Formula  Space group  Theory  Remark  Result
cubic Y$_3$FeSb  Pm$\bar{3}$m  OFR2  -  near-Fermi-level density of states (DOS, window half-width ≈ 0.2 eV) 1.038 states/eV per atom
tetragonal AgCu$_2$Ga  P4/mmm  HSE06  doubtful: it relaxed to a cell whose proportions differ from the given one's by over 8%  near-Fermi-level density of states (DOS, window half-width ≈ 0.2 eV) 0.230 states/eV per atom; average electron speed at the Fermi level 12.78 10⁵ m/s